Calculated properties

* ordered InSe0.5S0.5 in Pm, monoclinic: PBE+D3(BJ) cell length a 6.847 Å, b 3.961 Å, c lattice constant 8.523 Å, density 5.092 g/cm^3, mean NN distance 2.569 Å, β (conventional cell) 106.0 deg